Simulation summary

We ran r2SCAN meta-GGA on Bi₄Au₃O₁₂ [Im3̄] and found that its σ_abs/V for a small spherical nanoparticle in water at λ = 400–700 nm is 14 μm²/μm³ and its σ_abs/V for a small spherical nanoparticle in water at λ = 700–1350 nm is 13 μm²/μm³.
We ran r2SCAN meta-GGA on Pt5HgP [P4/mmm] and found that its σ_abs/V for a small spherical nanoparticle in water at λ = 400–700 nm is 15 μm²/μm³ and its σ_abs/V for a small spherical nanoparticle in water at λ = 700–1350 nm is 4.3 μm²/μm³.
We ran r2SCAN+rVV10 on BiRh₂Te₃ [P3̄m1] and found that its σ_abs/V for a small spherical nanoparticle in water at λ = 400–700 nm is 15 μm²/μm³ and its σ_abs/V for a small spherical nanoparticle in water at λ = 700–1350 nm is 5.4 μm²/μm³.
We ran r2SCAN meta-GGA on ErSi₂ [Cmcm] and found that its σ_abs/V for a small spherical nanoparticle in water at λ = 400–700 nm is 16 μm²/μm³ and its σ_abs/V for a small spherical nanoparticle in water at λ = 700–1350 nm is 6.9 μm²/μm³.
We ran r2SCAN meta-GGA on RuPt₃ [P4/mmm] and found that its σ_abs/V for a small spherical nanoparticle in water at λ = 400–700 nm is 8.5 μm²/μm³ and its σ_abs/V for a small spherical nanoparticle in water at λ = 700–1350 nm is 1.6 μm²/μm³.
We ran r2SCAN meta-GGA on CaPt3AuB [P6/mmm] and found that its σ_abs/V for a small spherical nanoparticle in water at λ = 400–700 nm is 18 μm²/μm³ and its σ_abs/V for a small spherical nanoparticle in water at λ = 700–1350 nm is 4.2 μm²/μm³.
When BiMnSe2 [R-3m] is calculated with r2SCAN+rVV10, the σ_abs/V for a small spherical nanoparticle in water at λ = 400–700 nm is 22 μm²/μm³ and the σ_abs/V for a small spherical nanoparticle in water at λ = 700–1350 nm is 7.9 μm²/μm³.
We ran r2SCAN meta-GGA on Sc₂MoRu₅B₂ [P4/mbm] and found that its σ_abs/V for a small spherical nanoparticle in water at λ = 400–700 nm is 8.0 μm²/μm³ and its σ_abs/V for a small spherical nanoparticle in water at λ = 700–1350 nm is 3.8 μm²/μm³.